Simulation summary

* the gas-phase reaction Ta((CH3)3CN)(N(CH3)2)3 → TaH((CH3)3CN)(N(CH3)2)2 + CH3NCH2: optB88-vdW//PBE0-D3(BJ) (remark: the same calculation in ωB97M-V missed its lab check on main-group barriers; the saddle lies below the separated products) Eyring activation enthalpy at 298 K (single step) 170.1 kJ mol⁻¹
* gas-phase reaction Ta((CH3)3CN)(N(CH3)2)3 → Ta((CH3)3CN)(CH3NCH2)(N(CH3)2) + HN(CH3)2: ωB97M-V//PBE0-D3(BJ) (remark: this method missed its lab check on main-group barriers; the saddle lies below the separated products) Eyring activation enthalpy at 298 K (single step) 162.5 kJ mol⁻¹
* the gas-phase reaction ZnCl2 + H2S → ZnCl(SH) + HCl: ωB97M(2)//PBE0-D3(BJ) (remark: not checked against measurements; the barrier from the reactants' complex may be much higher) single-step enthalpy barrier at 298 K from separated reactants 36.6 kJ mol⁻¹
* the gas-phase reaction CoCp(CO) + Si(OH)(NH2)3 → CoH(OSi(NH2)3)Cp(CO), second reactant: a molecular model of a silanol on nitride; surface modeled: silicon nitride: PW6B95-D3(BJ)//ωB97X-D3(BJ) (remark: not checked against measurements) 298 K activation enthalpy for the singlet channel measured from the separated-reactant asymptote 101.8 kJ mol⁻¹
* gas-phase activation of HCl by Ir(Me-amd)(CO)2 to give the oxidative addition product IrH(Me-amd)Cl(CO)2, Me-amd: N,N'-dimethylacetamidinate: PW6B95-D3(BJ)//ωB97X-D3(BJ) (remark: the same calculation in ωB97M-V missed its lab check on activation energies) 298 K activation enthalpy for the singlet channel measured from the separated-reactant asymptote 50.3 kJ mol⁻¹
* gas-phase reaction ZrCp2Me2 + H2O → ZrCpMe2(OH) + CpH: PBE0-D3(BJ) (remark: not checked against measurements; the barrier from the reactants' complex may be much higher) single-step enthalpy barrier at 298 K from separated reactants 91.1 kJ mol⁻¹, ΔS^‡ of the elementary step at 298 K and 1 bar, vs. separated reactants -141 J/(mol K)
* ligand-exchange pathway from GeH4 + SiH2Cl2 to GeH3Cl + SiH3Cl in the gas phase: PBE0-D3(BJ)//ωB97X-D3(BJ) (remark: not checked against measurements) 298 K activation enthalpy for the singlet channel measured from the separated-reactant asymptote 170.9 kJ mol⁻¹
* gas-phase reaction Hf(CH3O)3Cp + SiF(OH)(OSiH3)2 → Hf(OSiF(OSiH3)2)(CH3O)3 + CpH, second reactant: a molecular model of a silanol beside a fluoride; surface modeled: silica: PW6B95-D3(BJ)//ωB97X-D3(BJ) (remark: not checked against measurements) 298 K activation enthalpy for the singlet channel measured from the separated-reactant asymptote 17.3 kJ mol⁻¹
* gas-phase abstraction pathway from SiH3CH3 + OH to SiH3CH2 + H2O: PBE0-D3(BJ)//ωB97X-D3(BJ) (remark: the same calculation in ωB97M-V missed its lab check on activation energies) enthalpy of the doublet transition state relative to the separated reactants at 298 K -9.8 kJ mol⁻¹
* gas-phase reaction MgH2 + NH3 → MgH(NH2) + H2: ωB97M(2)//PBE0-D3(BJ) (remark: not checked against measurements; the barrier from the reactants' complex may be much higher) single-step enthalpy barrier at 298 K from separated reactants 15.7 kJ mol⁻¹
* the gas-phase reaction BMe3 + H2S → BMe2(SH) + CH4: ωB97M-V//PBE0-D3(BJ) (remark: not checked against measurements; the barrier from the reactants' complex may be much higher) single-step enthalpy barrier at 298 K from separated reactants 95.3 kJ mol⁻¹, G_TS − ΣG(separated reactants) at 298 K and 1 bar, one step 145 kJ mol⁻¹, G_TS − ΣG(separated reactants) at 500 K and 1 bar, one step 177 kJ mol⁻¹, G_TS − ΣG(separated reactants) at 700 K and 1 bar, one step 207 kJ mol⁻¹
* gas-phase reaction Bi(NEtMe)3 + H2O → Bi(NEtMe)2(OH) + HNEtMe: CCSD(T)//PBE0-D3(BJ) (remark: not checked against measurements; the barrier from the reactants' complex may be much higher) single-step enthalpy barrier at 298 K from separated reactants 4.9 kJ mol⁻¹
* the gas-phase reaction Al(CH3CH(CH2)CH3)2(CH3) → Al(CH3CH(CH2)CH3)(CH3)2 + CH3CHCH2: optB88-vdW//PBE0-D3(BJ) (remark: the same calculation in ωB97M-V missed its lab check on main-group barriers) Eyring activation enthalpy at 298 K (single step) 126.7 kJ mol⁻¹
* homogeneous gas-phase protolytic reaction between SiH(CH3)3 and HCOOH producing SiH(CH3)2(OCHO) and CH4: ωB97M-V//ωB97X-D3(BJ) (remark: this method missed its lab check on activation energies) 298 K activation enthalpy for the singlet channel measured from the separated-reactant asymptote 156.1 kJ mol⁻¹
* the gas-phase reaction Al(N(CH3)2)2(MeCp) → AlH(N(CH3)2)(MeCp) + CH3NCH2: r2SCAN+rVV10//PBE0-D3(BJ) (remark: the same calculation in ωB97M-V missed its lab check on main-group barriers) Eyring activation enthalpy at 298 K (single step) 162.1 kJ mol⁻¹
* gas-phase reaction WO2(NMe2)2 → WO2H(NMe2) + MeN=CH2: ωB97M-V//PBE0-D3(BJ) (remark: not checked against measurements) one-step enthalpy of the transition state relative to the reactants at 298 K 214.7 kJ mol⁻¹, G_TS − G_reactants at 298 K and 1 bar, single step 217 kJ mol⁻¹, G_TS − G_reactants at 500 K and 1 bar, single step 218 kJ mol⁻¹, G_TS − G_reactants at 700 K and 1 bar, single step 219 kJ mol⁻¹
* gas-phase reaction CF3CHCHC(CF3)O → CF2CCHC(CF3)O + HF: r2SCAN-D4//PBE0-D3(BJ) (remark: the same calculation in ωB97M-V missed its lab check on main-group barriers) Eyring activation enthalpy at 298 K (single step) 289.2 kJ mol⁻¹
* the gas-phase abstraction TiBr4 + H → TiBr3 + HBr: PW6B95-D3(BJ)//ωB97X-D3(BJ) (remark: the same calculation in ωB97M-V missed its lab check on activation energies) enthalpy of the doublet transition state relative to the separated reactants at 298 K 12.3 kJ mol⁻¹
* gas-phase reaction Ta(iBu)F4 → TaHF4 + Me2C=CH2: PBE0-D3(BJ) (remark: not checked against measurements; the saddle lies below the separated products) one-step enthalpy of the transition state relative to the reactants at 298 K 116.3 kJ mol⁻¹, entropy change from reactants to transition state at 298 K and 1 bar, one step -20 J/(mol K)
* ligand-exchange pathway from SiCl4 + AlI3 to SiCl3I + AlClI2 in the gas phase: PW6B95-D3(BJ)//ωB97X-D3(BJ) (remark: not checked against measurements) 298 K activation enthalpy for the singlet channel measured from the separated-reactant asymptote 61.4 kJ mol⁻¹
* gas-phase reaction Ti(CH3CH(CH3)O)4 → Ti(CH3CH(CH2)O)(CH3CH(CH3)O)2 + CH3CH(CH3)OH: PBE0-D3(BJ) (remark: the same calculation in ωB97M-V missed its lab check on main-group barriers; the saddle lies below the separated products) Eyring activation enthalpy at 298 K (single step) 192.6 kJ mol⁻¹, Eyring activation entropy at 298 K and 1 bar (single step) -27 J/(mol K)
* ligand-exchange pathway from Ti(CH3)Cl3 + SiH2Cl2 to TiCl4 + SiH2ClCH3 in the gas phase: PBE0-D3(BJ)//ωB97X-D3(BJ) (remark: not checked against measurements) 298 K activation enthalpy for the singlet channel measured from the separated-reactant asymptote 94.1 kJ mol⁻¹
* the gas-phase reaction GaH2(NEt2) → GaH2(NHEt) + C2H4: ωB97M-V (remark: not checked against measurements) one-step enthalpy of the transition state relative to the reactants at 298 K 295.7 kJ mol⁻¹, G_TS − G_reactants at 298 K and 1 bar, single step 293 kJ mol⁻¹, G_TS − G_reactants at 500 K and 1 bar, single step 291 kJ mol⁻¹, G_TS − G_reactants at 700 K and 1 bar, single step 289 kJ mol⁻¹, entropy change from reactants to transition state at 298 K and 1 bar, one step 9 J/(mol K)
* the gas-phase abstraction NbCl5 + CH3 → NbCl4 + CH3Cl: CCSD(T)//ωB97X-D3(BJ) (remark: the same calculation in ωB97M-V missed its lab check on activation energies; its basis overbinds saddles with such heavy atoms, so the barrier is probably too low) enthalpy of the doublet transition state relative to the separated reactants at 298 K 24.2 kJ mol⁻¹
* gas-phase reaction SiI4 + H2O → SiI3(OH) + HI: ωB97M(2)//PBE0-D3(BJ) (remark: not checked against measurements; the barrier from the reactants' complex may be much higher) single-step enthalpy barrier at 298 K from separated reactants 80.1 kJ mol⁻¹
* gas-phase reaction Ru(cyclo[CHCHCHCHN])(EtCp) + Si(OH)(NH2)3 → Ru(cyclo[CHCHCHCHN])(OSi(NH2)3) + EtCpH, second reactant: a molecular model of a silanol on nitride; surface modeled: silicon nitride; EtCpH: 1-ethylcyclopentadiene: PBE0-D3(BJ)//ωB97X-D3(BJ) (remark: not checked against measurements; the saddle lies below the separated products; another of the model's groups binds in the highest saddle, which may lie too low; part of the path wasn't followed, so the barrier may be higher) 298 K activation enthalpy for the singlet channel measured from the separated-reactant asymptote 153.8 kJ mol⁻¹
* gas-phase reaction In(tBu)Cl2 → InHCl2 + Me2C=CH2: ωB97M-V//PBE0-D3(BJ) (remark: not checked against measurements) one-step enthalpy of the transition state relative to the reactants at 298 K 208.0 kJ mol⁻¹, G_TS − G_reactants at 298 K and 1 bar, single step 213 kJ mol⁻¹, G_TS − G_reactants at 500 K and 1 bar, single step 215 kJ mol⁻¹, G_TS − G_reactants at 700 K and 1 bar, single step 218 kJ mol⁻¹
* gas-phase reaction Zr(NHtBu)(OMe)3 → Zr(NH2)(OMe)3 + Me2C=CH2: r2SCAN-D4//PBE0-D3(BJ) (remark: not checked against measurements) one-step enthalpy of the transition state relative to the reactants at 298 K 274.6 kJ mol⁻¹
* gas-phase reaction Hf(iBu)Cl3 → HfHCl3 + Me2C=CH2: ωB97M-V//PBE0-D3(BJ) (remark: not checked against measurements; the saddle lies below the separated products) one-step enthalpy of the transition state relative to the reactants at 298 K 102.8 kJ mol⁻¹, G_TS − G_reactants at 298 K and 1 bar, single step 105 kJ mol⁻¹, G_TS − G_reactants at 500 K and 1 bar, single step 106 kJ mol⁻¹, G_TS − G_reactants at 700 K and 1 bar, single step 107 kJ mol⁻¹
* gas-phase reaction Ni(CH2CHCH2)Cp → Ni + cyclo[CH(CH2CHCH2)CHCHCHCH]: CCSD(T)//PBE0-D3(BJ) (remark: the same calculation in ωB97M-V missed its lab check on main-group barriers; the saddle lies below the separated products; a large T1 diagnostic; the products need a change of spin) Eyring activation enthalpy at 298 K (single step) 195.0 kJ mol⁻¹
* gas-phase reaction Ga(iPr)Cl2 → GaHCl2 + propene: ωB97M-V//PBE0-D3(BJ) (remark: this method missed its lab check) one-step enthalpy of the transition state relative to the reactants at 298 K 194.9 kJ mol⁻¹, G_TS − G_reactants at 298 K and 1 bar, single step 198 kJ mol⁻¹, G_TS − G_reactants at 500 K and 1 bar, single step 200 kJ mol⁻¹, G_TS − G_reactants at 700 K and 1 bar, single step 201 kJ mol⁻¹
* the gas-phase reaction Si(NEtMe)4 + NH3 → Si(NH2)(NEtMe)3 + HNEtMe: ωB97M-V//PBE0-D3(BJ) (remark: not checked against measurements; the barrier from the reactants' complex may be much higher) single-step enthalpy barrier at 298 K from separated reactants 167.1 kJ mol⁻¹, G_TS − ΣG(separated reactants) at 298 K and 1 bar, one step 221 kJ mol⁻¹, G_TS − ΣG(separated reactants) at 500 K and 1 bar, one step 256 kJ mol⁻¹, G_TS − ΣG(separated reactants) at 700 K and 1 bar, one step 290 kJ mol⁻¹